First-principles data

Task: estimate the HSE06 result for a random alloy of Zr0.741Te0.259Se2 (P-3m1).
Answer: theoretical Eg 1.4 eV